Computed values

1. 3R-WS2, F atom occupying a S lattice site, Wyckoff position 3a (0, 0, 0.42): r2SCAN+rVV10 with HSE06 band edges number of unpaired spins in charge state +1 0.00, number of unpaired spins in charge state 0 1, number of unpaired spins in charge state -1 0.00
2. rhombohedral gallium sulfide (GaS) in No. 166, F atom occupying a S lattice site, defect formation energy minimized over growth conditions: r2SCAN+rVV10 with HSE06 band edges (remark: further charges may be stable) defect formation energy at mid-gap 1.69 eV
3. zircon-type YAsO4(110) surface in No. 141, terminated by 2 O over YAs: DFT (r2SCAN) filled surface-state level above Ev 0.44 eV, isotropic part of the surface stress tensor (positive for tension) 1.8 N/m
4. CdZnTe2 in P3m1, interstitial Cd: r2SCAN+rVV10 with HSE06 band edges (remark: further charges may be stable) number of unpaired spins in charge state +2 0.00, number of unpaired spins in charge state +1 1, number of unpaired spins in charge state 0 0.00
5. δ′-SrSiO3 in No. 14, Al atom occupying a Si lattice site, Wyckoff 4e, x = 0.16, y = 0.09, z = 0.41: r2SCAN with HSE06 band edges FWHM at 300 K of the luminescence from electron capture by a centre of charge 0 0.64 eV
6. orthorhombic Al1 Cu1 S1 Se1 in No. 24, N atom occupying a S lattice site, defect formation energy minimized over growth conditions: r2SCAN with HSE06 band edges (remark: further charges may be stable) defect formation energy at mid-gap 1.43 eV
7. monoclinic sodium tin oxide (Na2SnO3) in No. 15, (001) surface plane, terminated by a half-occupied layer of Na over 3 O, from the bulk band edges: hybrid DFT (HSE06) conduction band minimum below the vacuum level -0.83 eV
8. Cu2HfTe3 in C2/m, (40-1) surface, ending in Te over Cu, from the bulk band edges: DFT (r2SCAN) ionization potential (IP) 4.56 eV